Simulation summary

gaseous Bi(SiMe3)Cl2 by PBE0-D3(BJ) → magnitude of the dipole moment 4.38 D, HOMO level -6.69 eV, calculated ε_LUMO − ε_HOMO 4.68 eV, ZPVE 297.9 kJ mol⁻¹, standard molar entropy at 298 K 481 J/(mol K), strongest infrared absorption peak, harmonic wavenumber 857 cm-1